compound & symmetry & case & theory & result \\
\hline
copper indium telluride(110) surface & I-42d, No. 122 & 8.9 Å thick layer & DFT-r2SCAN & E_vac − E_VBM 4.90 eV \\
C₃Hf₄N & R-3m, No. 166 & Zr at the Hf position (next to 6 C), 6.25% Zr-doped & DFT-PBE & lattice parameter along the a axis 3.275 Å; cell parameter along the c axis 32.02 Å; ⟨d⟩ from the doped site to its 6 NNs 2.343 Å; change in cell volume per atom 0.268 % \\
NbTaW₁₂ & Cmmm, No. 65 & - & DFT-r2SCAN & near-Fermi-level density of states (DOS, window half-width ≈ 0.4 eV) 0.376 states/eV per atom \\
monoclinic gallium sesquisulfide(010) surface & - & 13.1 Å thick layer & DFT-PBE & surface energy σ 0.41 J m⁻² \\
MgSSeZn & Pmm2, No. 25 & As at the Se position, 1 of 8 replaced & DFT-PBE & energy of substitution 2.39 eV \\
antifluorite magnesium germanide & Fm-3m, No. 225 & neutral antisite Ge on the Mg sublattice, 24-site supercell, μ_Mg at the Mg-rich limit & vdW-DF-C09 & defect formation enthalpy ΔHf 2.05 eV \\
Mo₂NbW & Cmm2, No. 35 & - & DFT-r2SCAN & cell volume per atom 16.2 A^3/atom \\
Ge₅Si(010) surface & Imm2, No. 44 & 18.0 Å film with H-terminated surfaces & DFT-PBEsol & distance between the slab's top and bottom atomic planes, not counting H 15.87 Å; shortest distance between non-H atoms 2.394 Å \\